Relaxed structures from a DFT study of the reaction CH4* → CH3* + H* on Al-terminated γ-TiAl(110) precovered with 4.4 Al(CH3) per nm²

They can include metastable forms and reference structures, such as a clean host or a free molecule. Learned potentials proposed many of the starting structures, and made any amorphous part.

A slab (Al54C6H18Ti36), relaxed in rev-vdW-DF2 with the first 48 atoms held:
114
Lattice="12.1905 0 0 -4.0635 11.2331 0 0 0 25" pbc="T T F"
Al 0 1.404 6
Al 4.064 1.404 6
Al 8.127 1.404 6
Al 0 4.212 6
Al 4.064 4.212 6
Al 8.127 4.212 6
Al 0 7.021 6
Al 4.064 7.021 6
Al 8.127 7.021 6
Al 0 9.829 6
Al 4.064 9.829 6
Al 8.127 9.829 6
Ti 2.032 0 7.404
Ti 6.095 0 7.404
Ti 10.159 0 7.404
Ti 2.032 2.808 7.404
Ti 6.095 2.808 7.404
Ti 10.159 2.808 7.404
Ti -2.032 5.617 7.404
Ti 2.032 5.617 7.404
Ti 6.095 5.617 7.404
Ti -2.032 8.425 7.404
Ti 2.032 8.425 7.404
Ti 6.095 8.425 7.404
Al 0 1.404 8.808
Al 4.064 1.404 8.808
Al 8.127 1.404 8.808
Al 0 4.212 8.808
Al 4.064 4.212 8.808
Al 8.127 4.212 8.808
Al 0 7.021 8.808
Al 4.064 7.021 8.808
Al 8.127 7.021 8.808
Al 0 9.829 8.808
Al 4.064 9.829 8.808
Al 8.127 9.829 8.808
Ti 2.032 0 10.212
Ti 6.095 0 10.212
Ti 10.159 0 10.212
Ti 2.032 2.808 10.212
Ti 6.095 2.808 10.212
Ti 10.159 2.808 10.212
Ti -2.032 5.617 10.212
Ti 2.032 5.617 10.212
Ti 6.095 5.617 10.212
Ti -2.032 8.425 10.212
Ti 2.032 8.425 10.212
Ti 6.095 8.425 10.212
Al 0 1.403 11.616
Al 4.063 1.404 11.616
Al 8.127 1.403 11.616
Al 0 4.213 11.616
Al 4.063 4.213 11.616
Al 8.127 4.213 11.616
Al 0 7.02 11.616
Al 4.064 7.02 11.616
Al 8.127 7.02 11.616
Al 0 9.829 11.616
Al 4.064 9.83 11.616
Al 8.127 9.83 11.616
Ti 2.031 2.809 12.993
Ti 6.095 2.808 12.993
Ti 10.158 2.808 12.993
Ti -2.031 8.425 12.993
Ti 2.032 8.425 12.993
Ti 6.096 8.425 12.993
Ti 2.032 0 13.056
Ti 6.094 0 13.056
Ti 10.159 0 13.058
Ti -2.033 5.617 13.057
Ti 2.032 5.617 13.058
Ti 6.096 5.616 13.055
Al 0.002 1.399 14.311
Al 4.063 1.399 14.311
Al 8.127 1.398 14.31
Al -0.001 4.218 14.311
Al 4.065 4.218 14.311
Al 8.127 4.218 14.311
Al -0.001 7.014 14.31
Al 4.065 7.015 14.311
Al 8.125 7.015 14.311
Al 0 9.834 14.311
Al 4.062 9.835 14.31
Al 8.129 9.835 14.311
Al 2.035 2.814 15.599
Al 6.098 2.806 15.599
Al 10.162 2.804 15.599
Al -2.035 8.421 15.599
Al 2.029 8.42 15.599
Al 6.092 8.433 15.599
C 2.017 2.814 17.577
C 6.08 2.804 17.577
C 10.144 2.801 17.576
C -2.015 8.42 17.577
C 2.045 8.418 17.576
C 6.11 8.437 17.576
H 1.5 1.921 17.959
H 5.55 1.918 17.958
H 9.622 1.908 17.956
H 3.036 2.821 17.991
H 7.099 2.796 17.991
H 11.162 2.802 17.991
H 1.487 3.701 17.958
H 5.564 3.699 17.959
H 9.618 3.689 17.96
H -1.489 7.53 17.958
H 2.57 7.528 17.958
H 6.631 7.547 17.962
H -3.033 8.417 17.992
H 1.027 8.417 17.991
H 5.091 8.441 17.991
H -1.493 9.311 17.959
H 2.567 9.309 17.96
H 6.635 9.328 17.956
